Task: estimate the r2SCAN with semicore states result for a Zn atom (bonded to 4 O at 1.86 to 2.08 Å) in amorphous InGaZnO4 (defect-free, quenched sample 4) (remark: such values missed their lab check; a learned potential made the glass).
Answer: ⁶⁷Zn quadrupolar coupling constant C_Q -21.2 MHz